First-principles data

Within MS2, Pb4S7O (space group R3) (remark: doubtful: it includes the strain energy of another functional's geometry) is found to have an enthalpy of mixing ΔH_mix from the Pa-3 end members PbO2 and PbS2 of 109.7 meV per atom.